Computed values

With PBE0-D3(BJ) on r²SCAN+rVV10 geometries, we obtain for one NH3 molecule in compacted amorphous SiO₂ (remark: not checked against measurements; the glass is a bond-switching model; in some cells a lower path may be missing, or one of the path's saddles is unconfirmed, so the barrier may be too low) an activation energy for permeation, from the gas phase to the top of the easiest path through the glass (median of 5 cells) of 0.95 eV and a migration barrier from the lowest-energy site to the highest saddle point on the most favorable path through the glass, median across 5 simulation cells of 1.55 eV.